compound & space group & case & theory & transverse speed of sound in a polycrystal [km/s] & elastic Debye temperature [K] \\
\hline
Al5PAs3Sb & C222 & C2 order with 40% unlike pairs & MACE-MPA-0 (machine-learned potential) & 3.097 & 358.2 \\
Au₂AlGaSSe₃ & P1 & - & r2SCAN meta-GGA & 1.528 & 175.7 \\